Computed values

When Nb in solid solution in zirconium diboride in P6/mmm (rich limits set by the pure elements or spontaneous vacancies, ignoring other compounds) is calculated with PBEsol on r2SCAN geometries (remark: the same calculation in r2SCAN missed its lab check; may not be converged with the cell's size; this route is in doubt), the equilibrium E$_{a}$ for Zr-vacancy-assisted diffusion from the ground-state site, Zr-rich is 12.26 eV and the equilibrium activation energy Q for diffusion via Zr vacancies in the B-rich limit, measured from its lowest-energy site is 9.02 eV.